Simulation summary

formula	symmetry	case	theory	theoretical band gap [eV]
CuZnBi(110) surface	F-43m	8.7 Å film	DFT (r2SCAN)	0.00
Mg6Pt5Ag	P2/m	-	r2SCAN+D3(BJ)	0.00